Relaxed structures from a DFT study of the gas-phase abstraction Rh(EtCp)(CO)2 + O → Rh(cyclo[C(CH2CH2)CHCHCHCH])(CO)2 + OH

They can include metastable forms and fragments. Learned potentials proposed many of the starting structures.

The products' complex (9 C, 9 H, 3 O and 1 Rh atoms, triplet), relaxed in ωB97X-D3(BJ):
22
pbc="F F F"
Rh 1.104 0.033 0.415
C -1.57 -0.908 -1.985
H -2.239 -1.369 -2.716
H 2.283 0.728 -1.955
H -0.592 -0.527 -2.301
C -1.936 -0.941 -0.537
H -1.819 -1.964 -0.125
H -3.01 -0.707 -0.402
C -1.134 0.007 0.317
C -0.76 1.338 -0.027
H -0.86 1.783 -1.015
C -0.004 1.86 1.054
H 0.456 2.847 1.094
C -0.076 0.919 2.159
H 0.361 1.061 3.148
C -0.772 -0.211 1.71
H -0.98 -1.116 2.281
C 1.52 -1.687 -0.324
O 1.738 -2.69 -0.809
C 2.91 0.451 0.806
O 3.989 0.716 1.055
O 1.39 0.378 -1.843

The reactants' complex (9 C, 9 H, 3 O and 1 Rh atoms, triplet), relaxed in ωB97X-D3(BJ):
22
pbc="F F F"
Rh 1.376 -0.039 -0.399
C -1.88 -0.76 1.85
H -2.386 -0.588 2.812
H -0.93 -1.276 2.055
H -2.526 -1.423 1.251
C -1.614 0.564 1.142
H -2.566 1.094 0.956
H -1.004 1.209 1.792
C -0.901 0.42 -0.172
C -0.213 1.449 -0.877
H -0.164 2.494 -0.57
C 0.249 0.926 -2.154
H 0.757 1.496 -2.931
C -0.029 -0.444 -2.172
H 0.219 -1.148 -2.966
C -0.668 -0.777 -0.907
H -1.029 -1.767 -0.633
C 2.915 1.045 -0.098
O 3.822 1.701 0.096
C 2.336 -1.647 -0.08
O 2.895 -2.617 0.123
O 1.34 0.088 1.882
